First-principles data

We ran HISS+SOC on HfMg<sub>2</sub>O<sub>4</sub> (100) (#12) (5.3 Å film) and found that its calculated band gap is 6.3 eV.

We ran PBEsol+DMFT on Fe<sub>2</sub>Tb<sub>2</sub>CSi<sub>2</sub> (010) (#12) (3.9 Å film) (remark: 4f levels left out) and found that its calculated band gap is 0.0 eV.

We ran DFT-HSE06 on In<sub>4</sub>Au<sub>4</sub>Te<sub>7</sub>Se (#8) and found that its calculated band gap is 1.8 eV.

When CoFeAu<sub>2</sub>F<sub>12</sub> (#2) is calculated with PBEsol+DMFT, the calculated band gap is 1.3 eV.

We ran HSEsol on the (110) surface of ZrTi4Fe5 (P4/mmm) (8.4 Å film) and found that its calculated band gap is 0.0 eV.

When Ni<sub>6</sub>Fe (10-11) (#148) (4.1 Å film) is calculated with HISS, the calculated band gap is 0.0 eV.

We ran DFT-PBEsol on Al<sub>4</sub>Ga<sub>3</sub>InAs<sub>8</sub> (#5) and found that its calculated band gap is 0.8 eV.

We ran v2-sregTM on Al<sub>3</sub>CuCoPdHf<sub>3</sub> (#174) and found that its calculated band gap is 0.0 eV.

We ran HISS on Sr<sub>2</sub>CN<sub>2</sub>F<sub>2</sub> (11-20) (#164) (10.0 Å film) and found that its calculated band gap is 4.2 eV.

When Sn<sub>2</sub>AgLa<sub>8</sub> (#12) is calculated with BEEF-vdW, the calculated band gap is 0.0 eV.

When AuRuNb (100) (#63) (9.2 Å film) is calculated with DFT-HSE06, the calculated band gap is 0.0 eV.

We ran r2SCAN+SOC on Rh<sub>6</sub>Sc<sub>2</sub>B (111) (#225) (18.3 Å film) and found that its calculated band gap is 0.0 eV.

When Sn<sub>2</sub>PbCs<sub>2</sub>Te<sub>4</sub> (#12) is calculated with DFT-HSE06, the calculated band gap is 1.1 eV.

We ran DFT-HSE06 on the (10-11) surface of Ba2Pt2Al (R-3m) (15.0 Å film) and found that its calculated band gap is 0.0 eV.

When Cu<sub>2</sub>Pt<sub>3</sub>Mo (101) (#123) (5.3 Å film) is calculated with DFT-HSE06, the calculated band gap is 0.0 eV.

When In<sub>4</sub>Ni<sub>3</sub> (#12) is calculated with HISS, the calculated band gap is 0.0 eV.

When Ni<sub>4</sub>CoFe<sub>5</sub> (#123) is calculated with DFT-HSE06, the calculated band gap is 0.0 eV.

We ran HSE12s on the (100) surface of TaW4Mo4 (I4/mmm) (18.9 Å film) and found that its calculated band gap is 0.0 eV.

When Cs2Au4AsP (Amm2) is calculated with DFT-r2SCAN, the calculated band gap is 1.1 eV.

We ran DFT-HSE06 on AlGa<sub>2</sub>NP<sub>2</sub> (#119) and found that its calculated band gap is 1.4 eV.

We ran DFT-HSE06 on Ga<sub>2</sub>B<sub>4</sub>AsSb<sub>5</sub> (#25) and found that its calculated band gap is 0.4 eV.

When Al<sub>2</sub>Ni<sub>2</sub>Y (100) (#139) (5.9 Å film) is calculated with DFT (LDA), the calculated band gap is 0.0 eV.

We ran DFT-HSE06 on the (100) surface of Li4CuNCl2 (Immm) (7.2 Å film) and found that its calculated band gap is 1.7 eV.

We ran DFT-HSE06 on Ir<sub>2</sub>CaB<sub>2</sub> (010) (#70) (9.2 Å film) and found that its calculated band gap is 0.0 eV.

When Al<sub>3</sub>CuAg<sub>3</sub> (110) (#107) (8.4 Å film) is calculated with DFT-HSE06, the calculated band gap is 0.0 eV.

When the (10-10) surface of La2Rh3Zn (P63/mmc) (14.5 Å film) is calculated with DFT-HSE06, the calculated band gap is 0.0 eV.

When Sn<sub>4</sub>Ni<sub>2</sub>Pd (#2) is calculated with DFT-r2SCAN, the calculated band gap is 0.0 eV.

We ran DFT-HSE06 on AgSbS2 (Pnma) and found that its calculated band gap is 2.0 eV. In experiments on AgSbS2 (phase not stated), the band gap is 1.72 eV.

We ran vdW-DF-cx on Sr5Ca3Ni4 (P1) and found that its calculated band gap is 0.0 eV.

When AlAu<sub>5</sub> (#189) is calculated with DFT-HSE06, the calculated band gap is 0.0 eV.

When SrPtPoO6 (P312) is calculated with rMS-RPBEl, the calculated band gap is 1.4 eV.

When PdPt<sub>5</sub>Ge<sub>2</sub>Si (010) (#38) (17.1 Å film) is calculated with DFT-HSE06, the calculated band gap is 0.0 eV.